Simulation summary

1. triclinic Ta4Co3Se12 [P-1, no. 2]: HSE06 calculated bandgap 0.37 eV